DFT results

[DFT (PBEsol)] CaPb2Te3 [Immm], (010) surface, 9.6 Å film: conduction band minimum below the vacuum level = 3.48 eV
[DFT (r2SCAN)] Ba2MgSeO6(110) surface [Fm-3m], d_slab = 8.4 Å: conduction band minimum below the vacuum level = 4.19 eV
[HISS] KTaO3 [C2/c], (010) surface, 10.6 Å film: conduction band minimum below the vacuum level = 2.09 eV
[DFT (r2SCAN)] RbRuF6(11-20) surface [R-3m], d_slab = 7.8 Å: conduction band minimum below the vacuum level = 6.40 eV
[HISS] Sn2Ge3C(100) surface [Imm2], d_slab = 3.9 Å: conduction band minimum below the vacuum level = 3.95 eV
[r²SCAN+D3(BJ)] Ca2RhF8 [C2/m], (001) surface, 4.2 Å film: conduction band minimum below the vacuum level = 7.79 eV
[DFT (PBEsol)] MgZn3SSe3(11-20) surface [P3m1], d_slab = 4.0 Å: conduction band minimum below the vacuum level = 3.30 eV
[HLE16] trigonal BiF3(0001) surface, d_slab = 7.2 Å: conduction band minimum below the vacuum level = 4.59 eV
[DFT (r2SCAN)] YGaF6(001) surface [Fm-3m], d_slab = 12.2 Å: conduction band minimum below the vacuum level = 2.89 eV
[mTASK] HCdOF, slab cut parallel to the (010) plane, film thickness ~11 Å, plane indexed on the ordered lattice, Br replacing the outermost F atoms: conduction band minimum below the vacuum level = 3.52 eV
[HSE06+D3] Li2HfBr6 [P-31m], freestanding sheet, 2 layers thick: conduction band minimum below the vacuum level = 3.56 eV
[DFT (r2SCAN)] RbAgI2 [I-4m2], (100) surface, 9.0 Å film: conduction band minimum below the vacuum level = 2.67 eV
[DFT (r2SCAN)] Cu2ZnO3(100) surface [Pmmn], d_slab = 7.8 Å: conduction band minimum below the vacuum level = 4.58 eV
[HSE06+D3] Hf3TiS8 [R-3m], freestanding sheet, 3 layers thick: conduction band minimum below the vacuum level = 5.34 eV
[mTASK] YSI [Pmmn], sheet, 1 layer: conduction band minimum below the vacuum level = 2.90 eV
[DFT (LDA)] CdBr2 [P6_3mc], freestanding sheet, 2 layers thick: conduction band minimum below the vacuum level = 4.44 eV
[DFT (r2SCAN)] Ba2TlPCl2 [P-6m2], (11-20) surface, 6.7 Å film: conduction band minimum below the vacuum level = 2.41 eV
[r²SCAN+SOC] K2NaIrH6(110) surface [Fm-3m], d_slab = 5.7 Å: conduction band minimum below the vacuum level = 1.47 eV
[hybrid DFT (HSE06)] Rb2NiBr5(100) surface [I4mm], d_slab = 18.6 Å: conduction band minimum below the vacuum level = 5.94 eV
[DFT (LDA)] CaTiF6(001) surface [Fm-3m], d_slab = 16.5 Å: conduction band minimum below the vacuum level = 4.69 eV
[DFT (LDA)] Li3TaO4 [C2/m], (010) surface, 7.6 Å film: conduction band minimum below the vacuum level = 5.20 eV
[DFT (r2SCAN)] Ba2SeTe(11-20) surface [R-3m], d_slab = 14.3 Å: conduction band minimum below the vacuum level = 2.21 eV
[MS-PBEl] Ge2Si3(110) surface [C2/c], slab thickness 14.0 Å, H-passivated: conduction band minimum below the vacuum level = 3.43 eV
[DFT (LDA)] SrZrSe3(010) surface [Pnma], d_slab = 7.9 Å: conduction band minimum below the vacuum level = 4.25 eV